Computed values

[vdW-DF-C09] GaAl2NP2 (P3m1, #156), under biaxial strain of -1% in the (0001) plane (remark: doubtful: the gap is so narrow that the bands may be crossed or inverted): calculated smallest direct gap = 0.026 eV
[B3LYP] rubidium iron fluoride (RbFeF6) (R-3m, #166): shear modulus (Hill average) = 5.89 GPa, Young's modulus (Hill average) = 15.42 GPa, elastic constant C11 = 23.04 GPa, elastic constant C12 = 10.38 GPa, elastic constant C13 = 6.84 GPa, elastic constant C33 = 26.32 GPa